1. a-InGaZnO (In:Ga:Zn = 1:2:1), O atom (bonded to 2 Ga and 1 Zn; 3.73 Å from the defect) at an O vacancy (charge +2; the missing O was bonded to 2 Ga and 1 Zn; nearest metals Zn at 2.2 Å, Ga at 2.3 Å, Ga at 2.6 Å, Zn at 3.3 Å and Zn at 3.5 Å): LAK on r²SCAN geometries (remark: such values missed their lab check; a learned potential made the glass) C_Q (e²qQ/h) of ¹⁷O 5.66 MHz
2. the reaction Ru(PhEt)* → Ru(cyclo[C(CH2CH2)CHCHCHCHCH])* + H* on Ru(10-15), PhEt: ethylbenzene: rev-vdW-DF2 (remark: this method puts whole depositions too far uphill) reaction energy for separately adsorbed reactants and products -0.34 eV
3. Pca2_1 ZrO$_2$:(La,Ce) with 6.25% La and 3.12% Ce on the cation sublattice and 1.56% charge-compensating V_O on the O sublattice, zero external stress, one Zr$_{29}$La$_2$CeO$_{63}$ SQS supercell, one domain, index 1 for the long axis and 3 for the polar axis, pointing along P relative to fluorite: DFT (LDA) (remark: not checked against measurements) C$_{44}$ 78 GPa, C$_{55}$ 74 GPa, C$_{66}$ 105 GPa
4. baddeleyite-type HfO$_2$, O-site C, O site in a shell of 3 Hf, mean radius 2.08 Å, charge states +4 and +3 with net moments of 0 μB and 1 μB respectively, the +3 state being metastable: DFT-HSE06 (remark: it has rearranged away from the named sites; such values missed their lab check) emission FWHM at 0 K for electron capture in charge state +4 0.48 eV
5. amorphous In-Ga-Zn oxide (In:Ga:Zn = 1:1:2), Ga atom (with a share of the trapped electrons; neighbours O at 1.84, 1.86 and 1.90 Å; nearest metal Zn at 2.55 Å; 1.73 Å from the defect) at an O vacancy (charge 0; the missing O was bonded to 1 In, 1 Ga and 2 Zn; nearest metals Ga at 1.7 Å, Zn at 1.7 Å, In at 1.8 Å, Zn at 2.3 Å and In at 3.4 Å): LAK ΔSCF on r²SCAN geometries (remark: not checked against measurements; a learned potential made the glass) Ga 2p core-level shift (CLS) from the mean Ga binding energy in the pristine film -0.62 eV
6. amorphous InZnO_x (In/Zn = 1/1), Zn atom (bonded to 3 O; to 4 O without the defect; 2.22 Å from the defect) at an O vacancy (charge 0; the missing O was bonded to 2 In and 3 Zn; nearest metals Zn at 1.7 Å, In at 2.0 Å, Zn at 2.2 Å, Zn at 2.6 Å and In at 2.6 Å): DFT-r2SCAN (remark: such values missed their lab check; a learned potential made the glass; the sign means little, as η is near 1) QCC C_Q for Zn-67 43.8 MHz, electric-field-gradient (EFG) asymmetry η 0.97
7. SiH$_2$(OH)–OSiH$_3$ + HF$_2$⁻ reaction in water (Si–O cleavage, cluster model of HSQ), explicit solvation by 3 further H2O, 1 mol dm⁻³ etchant, by an associative mechanism: LC-ωPBE-D3(BJ)/SMD//B3LYP-D4 (remark: this method missed its lab check; the change with temperature is unreliable) decadic logarithm of the Eyring–Polanyi rate per bond in s⁻¹ at 80 °C with etchant at 1 mol dm⁻³ 4.4
8. cubic AlSb, Sb-site Cl: DFT-HSE06 (remark: a charge may not be stable; spin-orbit coupling matters here, and is left out) charge-state transition level (0/2-) referenced to the VBM 1.52 eV, charge-state transition level (0/2-) under the CBM 0.24 eV
9. amorphous Al$_2$O$_3$ film surface with an areal OH density of 7.2/nm², reaction MoCl5 → MoCl4* + Cl* at a full inhibitor layer of dichlorodimethylsilane (bound by SiMe2Cl2 + H* → SiC2H6Cl* + HCl; 3.6 per nm²), less one molecule per cell,, 1.11 nm² of surface per supercell: HSE06-D3(BJ)//r²SCAN+rVV10 (remark: not checked against measurements; in the adsorbed product the ligand only bridges to the surface; one patch of a glass that a learned potential made; the slab has a lower form) final-state energy with products adsorbed, relative to reactants at infinite separation -0.30 eV
10. elementary step SiH$_4$(ads) + Cl(ads) → SiH$_3$(ads) + HCl(ads) on the Si-terminated (10$\bar{1}$2) surface of NbSi$_2$: r²SCAN+rVV10//rev-vdW-DF2 (remark: the same calculation in rev-vdW-DF2 missed its lab check; only an estimate, as no saddle converged) transition-state energy relative to the separately adsorbed reactants 1.47 eV
11. perovskite (SrTiO$_3$)_8 containing 3 substitutional Hf at Ti positions, one SQS supercell relaxed to zero stress, P1 symmetry, a$_{pc}$ ≤ b$_{pc}$ ≤ c$_{pc}$, monodomain, fixed-strain response at T = 0 K: r²SCAN+rVV10 with PBEsol's Born charges and ε∞ (remark: this method missed its lab check; the cell is polar, so this may be a frozen ferroelectric's response; omits the quantum motion that keeps real SrTiO3 non-polar) min. principal dielectric constant (static) 52.6, middle eigenvalue of the static dielectric tensor 68.5, largest eigenvalue of the static dielectric tensor 85.2
12. amorphous SiO2 with 4.1 OH per nm², etch step (*O)3SiF + NH3(g) → (*O)2SiF(NH2) + *OH (NH3 breaking the Si-O back bond), at the Si that starts bonded to F at 1.58, O at 1.60, O at 1.61 and O at 1.63 Å, whose 1.61 Å bond breaks, 1.45 nm² cell: r²SCAN+rVV10 (remark: not checked against measurements; one patch of a glass that a learned potential made; one site of one small amorphous model; the reference surface relaxed to a lower form; the surface is metastable, as it has a lower form) energy of adsorption before reaction (negative = favourable) -0.70 eV, reaction energy ΔE$_r$ (product relative to isolated reactants) -0.68 eV, ΔE$_r$ for the best of the sites examined (separated reactants to product) -0.74 eV
13. Ir(111), with a quarter layer of O in fcc hollows (2×2), after adsorbing 11.8 Cl per nm², removal of one surface atom as IrCl2(g), periodic surface cell, 1.02 nm² in area: rev-vdW-DF2//r²SCAN+rVV10 (remark: not checked against measurements; a rebuilt layer, which a real surface needn't reach; an upper bound; its electronic state is in doubt; r2SCAN+rVV10's magnetism here may be an artefact) lowest removal energy found among the sites, with any ligands supplied by the surface 4.16 eV
14. Ar + I system (two neutral atoms in free space), zero of energy at infinitely separated atoms, lowest electronic state obtained: scalar-relativistic LDA (remark: not checked against measurements) V(r = 2 Å) 4.641 eV, V(r = 2.2 Å) 2.105 eV, V(r = 2.4 Å) 0.840 eV, V(r = 2.6 Å) 0.244 eV, V(r = 2.8 Å) -0.010 eV, V(r = 3 Å) -0.100 eV
15. Si$_{27}$C$_{18}$O$_{45}$H$_{54}$ supercell representing low-k OSG (SiCOH) with 2 terminal methyls per 3 Si, reaction Si-O + HBr → Si-Br + H-O of one molecule with one Si-O bond, single site chosen for a low-energy transition state: bond length 1.65 Å, Si under attack with 3 O and 1 C neighbors, departing O with 2 Si neighbors and a bond angle of 127°: transition-state theory on r²SCAN+rVV10 (remark: not checked against measurements; the glass is a bond-switching model; rough, as the saddle's unstable mode wasn't resolved; no tunnelling or back reaction) log10(A/s⁻¹) at 25 °C (ZPE term included in A) 10.8, log₁₀ k (k in s⁻¹, from the reactant complex, 400 °C) 5.0, lg r at 400 °C (reaction frequency r per bond in s⁻¹, gas uptake equilibrated at 1 bar) -1.5, log10(A/s⁻¹) at 400 °C (ZPE term included in A) 11.5, log₁₀ k (k in s⁻¹, from the reactant complex, 900 °C) 8.0, lg r at 900 °C (reaction frequency r per bond in s⁻¹, gas uptake equilibrated at 1 bar) 1.3
16. Sn-doped monoclinic Hf$_{0.5}$Zr$_{0.5}$O$_2$ (P21/c) with 6.25% of cation sites doped and uncompensated O vacancies on 3.12% of O sites, fully relaxed Hf$_{15}$Zr$_{15}$Sn$_2$O$_{62}$ supercell, one special quasi-random structure: r²SCAN+rVV10 (remark: not checked against measurements) Hill bulk modulus, B$_H$ 168 GPa, shear modulus (Voigt–Reuss–Hill average) 87 GPa
17. amorphous InGaZnO$_4$, In atom (neighbours O at 2.08, 2.10, 2.11, 2.17, 2.24 and 2.31 Å; nearest metal Ga at 3.09 Å; 4.02 Å from the defect) at an O vacancy (charge +1; the missing O was bonded to 2 In and 1 Ga; nearest metals In at 2.1 Å, In at 2.2 Å, Ga at 3.0 Å, In at 3.2 Å and Ga at 3.5 Å): LAK on r²SCAN geometries (remark: not checked against measurements; a learned potential made the glass; it may ionize in a larger cell; the isotropic part lacks core polarization; this form is never the stable one in HSE06) isotropic hyperfine parameter a for In-115 89.0 MHz, weakest principal hyperfine coupling to the indium-115 nucleus 86.0 MHz, intermediate-magnitude principal value of the ¹¹⁵In hyperfine tensor 87.0 MHz, ¹¹⁵In A-tensor principal value (largest by absolute value) 94.0 MHz
18. gas-phase dissociative ionization e⁻ + GeMe2I → GeMeI + CH3⁺ + 2 e⁻: B2GP-PLYP-D3(BJ)//ωB97X-D3(BJ) (remark: not checked against measurements) thermochemical threshold E$_{th}$(0 K) 11.51 eV
19. an O vacancy near the interface of SiO2 on the polar faces of 4H-SiC, 3.4 Å into the amorphous SiO2 from interface 1, the Si face, (0001), of 4H-SiC against SiO2, at a site bonded to 2 Si: TASK (remark: one site in one model; the same calculation in HSE06 missed its lab check) effective electron correlation energy, U_eff, of the defect in charge state +1 -0.58 eV
20. Si$_{0.5}$Ge$_{0.5}$(100)-(2×1), with one H on each dimer atom, after replacing 6.5 H per nm² by Br, removal of one surface atom as GeBr(g), periodic surface cell, 1.23 nm² in area: r²SCAN+rVV10 (remark: not checked against measurements; an upper bound; one random arrangement of the alloy) lowest removal energy found among the sites, with any ligands supplied by the surface 5.10 eV
21. O adsorbed on clean Al(100), coverage 12.6 nm⁻², removal of one surface atom as AlO(g), periodic surface cell, 1.27 nm² in area: rev-vdW-DF2//r²SCAN+rVV10 (remark: not checked against measurements; a rebuilt layer, which a real surface needn't reach; an upper bound) lowest removal energy found among the sites, with any ligands supplied by the surface 6.22 eV
22. amorphous In-Ga-Zn oxide (In:Ga:Zn = 4:2:3), O atom (bonded to 3 In and 1 Ga; 3.83 Å from the defect) at an O vacancy holding two H (charge +2; as one H on metal and a hydroxyl; the missing O was bonded to 4 In; nearest metals In at 2.1 Å, In at 2.3 Å, In at 2.6 Å, In at 2.6 Å and In at 3.3 Å): DFT-r2SCAN (remark: not checked against measurements; a learned potential made the glass; without the cell's charged background, about 0.2 eV higher per unit of positive charge; with the core hole its sign may differ) initial-state O 1s core-level shift (CLS) from the mean O binding energy in the defect-free film -0.13 eV, initial-state chemical shift of the O 1s XPS binding energy from the same atom's defect-free value -0.02 eV
23. Si2ON2 (space group Cmc21), Gd on Si's site: r²SCAN with HSE06 band edges (remark: this method missed its lab check) upper limit of the stable charge-state range 3 e, lower limit of the stable charge states -1 e
24. a-InGaZnO (In:Ga:Zn = 3:2:1), O atom (bonded to 1 In and 2 Ga; 2.52 Å from the defect) at an O vacancy (charge +2; the missing O was bonded to 2 In and 2 Ga; nearest metals In at 2.2 Å, Ga at 2.2 Å, Ga at 2.3 Å, In at 2.4 Å and In at 3.0 Å): DFT-r2SCAN (remark: not checked against measurements; a learned potential made the glass; includes a lasting rearrangement of the glass; without the cell's charged background, about 0.2 eV higher per unit of positive charge; with the core hole its sign may differ) initial-state O 1s core-level shift (CLS) from the mean O binding energy in the defect-free film 0.08 eV, initial-state chemical shift of the O 1s XPS binding energy from the same atom's defect-free value 0.22 eV
25. gas-phase reaction B(NEtMe)3 → B(NEtMe)2 + NEtMe: r²SCAN-D4//PBE0-D3(BJ) (remark: not checked against measurements) bond dissociation enthalpy (BDE) at 298 K 413.3 kJ/mol
26. aqueous SiH2(OH)-GeH3, before any attack on the bond shown by the dash: ωB97M-V/SMD//B3LYP-D4 Si(central)–Ge(leaving) Wiberg index 0.96, IAO partial charge of the central Si 0.92 e, intrinsic atomic orbital (IAO) charge of the departing germanium 0.18 e, HOMO energy -9.682 eV, LUMO level (possibly a diffuse orbital) 0.951 eV
27. Cl/Si(001)-(2×1), Cl-covered everywhere but the reaction site, reaction Si4H10(g) → Si2H5* + Si2H5* (dissociative adsorption) at the two atoms of one dimer (bare Si and bare Si), slab model with a 2.36 nm² lateral cell: transition-state theory on HSE06-D3(BJ)//r²SCAN+rVV10 with a ωB97M-V cluster correction (remark: r2SCAN+rVV10 missed its lab check on barriers; a lower path may exist) log k (base 10, s⁻¹) referenced to the adsorbed state, T = 800 °C 8.5, log k (base 10, s⁻¹) referenced to the adsorbed state, T = 1000 °C 9.1
28. TiSi$_2$ (space group #63), H interstitial defect, at 1 bar H$_2$, assuming no compound formation: RPBE on rescaled r²SCAN geometries (remark: not checked against measurements) log₁₀ solubility of H (H/host atomic ratio) at 100 °C -20.0, log₁₀ solubility of H (H/host atomic ratio) at 400 °C -12.6, log₁₀ solubility of H (H/host atomic ratio) at 800 °C -9.1
29. 3C-SiC, C-site Nb: DFT-r2SCAN closest niobium–carbon distance, charge state +3 2.14 Å, displacement of Nb from the lattice site in charge state +3 1.34 Å, closest niobium–carbon distance, charge state +2 2.27 Å, displacement of Nb from the lattice site in charge state +2 1.11 Å, closest niobium–silicon distance, charge state +1 2.29 Å, displacement of Nb from the lattice site in charge state +1 0.95 Å
30. the reaction tmeda* → CH3N(CH3)CH2CHN(CH3)CH3* + H* on Al/Ni-terminated NiAl(110), tmeda: tetramethylethylenediamine: harmonic transition-state theory on r²SCAN+rVV10//rev-vdW-DF2 (remark: the same calculation in rev-vdW-DF2 missed its lab check on barriers) log10 k$_f$(200 °C) in s⁻¹ 2.6, log10 k$_f$(300 °C) in s⁻¹ 4.5, log10 k$_f$(400 °C) in s⁻¹ 5.8, base-10 logarithm of the per-site reverse rate constant in s⁻¹ at 300 °C and unit coverages 4.2, reactive sticking coefficient at 300 °C (log10) -1.5
31. fluorinated rutile SnO2(110), with 4.7 terminal F and 4.7 bridging F per nm², etch step *SnF + HF(g) → *SnF-F + H (on 1 O) (HF splitting its H-F bond), simulation box with 1.29 nm² in-plane area: rev-vdW-DF2//r²SCAN+rVV10 (remark: not checked against measurements; sensitive to the slab's thickness) energy of adsorption before reaction (negative = favourable) -0.34 eV, reaction energy ΔE$_r$ (product relative to isolated reactants) 1.16 eV
32. wurtzite GaN, Ga-site Re, net spin moment: 1 μB for charge +3, 2 μB for charge +2: HISS (remark: such barriers missed their lab check, and real ones can be far lower) E$_b$,p (classical, CC diagram, q = +2 before capture) 0.00 eV, Marcus hole-capture barrier, q = +2 0.00 eV